| compound | symmetry | functional | N(E) within ~0.4 eV of EF [states/eV per atom] |
|---|---|---|---|
| Ta2PdSe6 | C2/m, no. 12 | rev-vdW-DF2 | 0.203 |